Task: estimate the r2SCAN result for a Ga atom (bonded to 4 O; 2.34 Å from the defect) at interstitial H (charge +1; as a hydroxyl; nearest metals Ga at 2.3 Å, In at 2.5 Å, Ga at 2.5 Å, Zn at 2.6 Å and Ga at 2.7 Å) in melt-quenched amorphous InGaZnO4 (quench rate 270 K/ps) (remark: such values missed their lab check; a learned potential made the glass).
Answer: gallium-71 quadrupolar coupling C_Q 15.9 MHz and EFG asymmetry parameter η 0.17